DFT results

We ran r2SCAN meta-GGA on praseodymium-doped HfO2 in the polar Pca2_1 phase, Pr on 18.8% of cation sites with compensating V_O on 4.69% of O sites (0 GPa, Hf26Pr6O61 quasirandom supercell, single configuration) (remark: not checked against measurements; the polar phase is strongly distorted) and found that its bulk modulus K (VRH) is 197 GPa and its VRH shear modulus is 89 GPa.